First-principles data

Crystal; Space group; System; Functional; Remark; Result
SrCa5; C2/m; La substituting for Sr, 1 in 6; PBE; -; density of states within about 0.4 eV of the Fermi level 1.270 states/eV per atom
Al3 Ga1 Sr1; I-4m2; -; rev-vdW-DF2; -; density of states within about 0.4 eV of the Fermi level 0.249 states/eV per atom
C1 Hf1 N1 Zr1; R3m; Hf_i^0 center, supercell of 28 atoms; PBEsol; -; density of states within about 0.4 eV of the Fermi level 0.262 states/eV per atom
LuCu5; F-43m; Pd substituting for Cu (16-fold site), 1 in 20; r2SCAN; -; density of states within about 0.4 eV of the Fermi level 0.469 states/eV per atom
CaCo2O4; Cmcm; H substituting for O (next to 4 Co), 1 in 24; r2SCAN; -; density of states within about 0.4 eV of the Fermi level 0.162 states/eV per atom
Li3Mg3Hg2; P-6m2; Al substituting for Hg (site 2 of 2), 1 in 6; rSCAN; doubtful; density of states within about 0.4 eV of the Fermi level 0.316 states/eV per atom
MoP; P3m1; Se substituting for P, 1 in 18; r2SCAN; -; density of states within about 0.4 eV of the Fermi level 0.383 states/eV per atom
In3P2As; P-3m1; Cd substituting for In (next to 3 As and 3 P), 16.7% Cd; PBEsol; -; density of states within about 0.4 eV of the Fermi level 0.464 states/eV per atom
NbW3Se3S5; Pm; -; LDA; -; density of states within about 0.4 eV of the Fermi level 0.388 states/eV per atom
Co1 Fe2 Ni1; P4/mmm; Li_Ni center, Li doping level: 25%; PBE; -; "density of states within about 0.4 eV of the Fermi level 0.990 states/eV per atom; spin polarisation near the Fermi level -64.99 %; net spin moment of the cell 29.96 μB; largest spin moment on one atom 2.644 μB"
Ga4 P1 Sb3; P-43m; Pb_Ga center, 1 out of 16; LDA; -; density of states within about 0.4 eV of the Fermi level 0.126 states/eV per atom
As1 Br3 In2; P4/mmm; -; PBEsol; -; density of states within about 0.4 eV of the Fermi level 0.469 states/eV per atom